Simulation summary

formula	space group	system	functional	remark	result
bare Ru(0001) against SiOCH (modelled by methylated amorphous SiO₂ with 2.8 Si-CH₃ and 1.4 OH per nm²)	-	initial uptake of bis(ethylcyclopentadienyl)ruthenium after the inhibitor diethyl disulfide (100 Pa; a full layer wherever it stays), partial pressure of the precursor: 10 Pa	transition-state theory on r2SCAN+rVV10 (no better than guessing on published processes)	this method missed its lab check on sticking probabilities; first steps on ideal surfaces, not a film's selectivity; one patch of a glass that a learned potential made; the slab may have a lower form; this approach missed its lab check on selectivity; uptake on Ru(0001) is rough; uptake on SiOCH may be too high	orders of magnitude by which uptake on Ru(0001) is faster than on SiOCH at 250 °C 11.9; orders of magnitude by which uptake on Ru(0001) is faster than on SiOCH at 350 °C 9.1
Mg-Ta co-doped wurtzite AlN with 25% Mg and 12.5% Ta on the cation sites	-	uniform switching path through layered-hexagonal, (0001) film, ε_biax = 0%, one quasirandom Al₃₀Mg₁₂Ta₆N₄₈ cell	LDA	the same calculation in r2SCAN+rVV10 missed its lab check; real films switch at far lower fields	intrinsic coercive field for forward switching, from the steepest slope of the energy path 18.8 MV/cm; homogeneous-switching coercive field from the path's steepest slope, backward 17.5 MV/cm
amorphous Ga-Zn-O with Ga:Zn = 2:1	-	Ga atom (bonded to 4 O; 3.14 Å from the defect) at an O vacancy holding one H (charge -1; as H on metal; the missing O was bonded to 2 Ga and 1 Zn; nearest metals Ga at 1.3 Å, Ga at 2.0 Å, Zn at 2.1 Å, Ga at 3.1 Å and Ga at 3.3 Å)	r²SCAN	not checked against measurements; a learned potential made the glass; metals trap two of the electrons, and in HSE06 such forms are almost never as stable as charge +1; without the cell's charged background, about 0.2 eV higher per unit of positive charge; with the core hole its sign may differ	initial-state contribution to the Ga 1s binding energy shift from the average over Ga atoms in the defect-free film 0.45 eV; Ga 1s BE shift (initial state only, same atom, defective minus pristine) 0.08 eV
Pd	Fm-3m	O trapped at a vacancy, O next to 3 Pd, including the vacancy's formation, O taken from O2 gas	r²SCAN	not checked against measurements; run without spin, though r2SCAN would give the crystal moments	dissolution energy neglecting zero-point vibrations 0.96 eV; ZPE-corrected solution energy 0.99 eV
zincblende SiGe	-	Hᵢ–P_Si center, an ordered alloy, charge +1, spin 1/2, about C3v symmetry, nucleus: Ge with 4 Si at 2.39 to 2.40 Å, 3.62 Å from the atom with the most spin, mean of 3 alike	r2SCAN on HSE06 geometries	this charge is never the stable one	local spin population from Voronoi analysis 0.021 electrons
reaction Ir(C2H4)2Cp(g) + 49/2 O3(g) → Ir(s) + 9 CO2(g) + 49/2 O2(g) + 13/2 H2O(g)	-	-	RPBE//rev-vdW-DF2	this method missed its lab check, putting depositions too far uphill	electronic energy change of the reaction, ΔE -87.62 eV; Gibbs reaction energy at 200 °C, all gases at 1 bar each -97.11 eV; Gibbs reaction energy at 300 °C, all gases at 1 bar each -99.19 eV; Gibbs reaction energy at 400 °C, all gases at 1 bar each -101.21 eV
the aqueous cleavage of the Si-N bond of Si(NH2)2(OH)-NHSiH3 (a cluster model of silicon nitride) by HF	-	3 further explicit waters, etchant at 1 mol/L, associative path	ωB97M-V/SMD//B3LYP-D4	this method missed its lab check	electronic energy of the sixth intermediate relative to the separated reactants (adduct) -94.8 kJ/mol; electronic energy of the seventh transition state relative to the separated reactants (Si-N breaks) -88.2 kJ/mol; product complex (PC) electronic energy relative to infinitely separated reactants -167.9 kJ mol⁻¹
OH-terminated amorphous SiO₂ (4.1 OH nm⁻²)	-	S atom (in a molecule with no bond to the surface; bonded to H and C; accepting 2 H bonds from O) of intact adsorbed BuSH, coverage = 0.69/nm2	r2SCAN ΔSCF on r2SCAN+rVV10 geometries	not checked against measurements; one small patch, and a learned potential made the glass; the surface is metastable, as it has a lower form	core-level S 2p3/2 binding-energy shift (relative to S bonded to H and C in gaseous BuSH) 0.52 eV; initial-state part of the S 2p3/2 shift (relative to S bonded to H and C in gaseous BuSH) 1.35 eV; final-state (screening) part of the S 2p3/2 shift (relative to S bonded to H and C in gaseous BuSH) -0.83 eV